Computed values

Crystal & Symmetry & Method & Remark & Formation enthalpy [eV/atom] \\
\hline
RuOs3Al4 & Im-3m & PET-OMAD-S (machine-learned potential) & - & -0.42 \\
trigonal Co2IrAl3 & P-3m1 & LAK & doubtful: it includes the strain energy of another functional's geometry & -0.66 \\
hexagonal SrAlSi & P-6m2 & DFT-r2SCAN & - & -0.47 \\
trigonal NbVC & P3m1 & PET-OMAD-S (machine-learned potential) & - & -0.49 \\
rhombohedral HfVN2 & R3m & DFT-PBEsol & - & -1.19 \\
rhombohedral ZrGeC2 & R3m & MACE-MPA-0 (machine-learned potential) & - & 0.33 \\
Nb2CAs MAX phase & - & DFT-PBEsol & - & -0.75 \\
cubic Zr3V & Fm-3m & DFT-r2SCAN & doubtful: it includes the strain energy of another functional's geometry & 0.11 \\
trigonal Pt2Ga3 & P-3m1 & DFT-PBE & - & -0.59 \\
TaWMo2 & Fm-3m & DFT (LDA) & doubtful: it includes the strain energy of another functional's geometry & -0.14 \\
chalcopyrite LiInTe2 & I-42d & PET-OMAD-S (machine-learned potential) & - & -0.58 \\
IrRhAl2 & P3m1 & DFT-r2SCAN & - & -0.37 \\
CuAl5 & P4/mmm & SevenNet-l3i5 (machine-learned potential) & - & -0.06 \\
GaAl2PAs2 & P3m1 & DFT (LDA) & - & -0.48 \\
tetragonal NbRuRhAl & P4mm & rSCAN & doubtful: it includes the strain energy of another functional's geometry & -0.67 \\
cubic Li4HCl3 & Pm-3m & DFT-PBE & - & -1.42 \\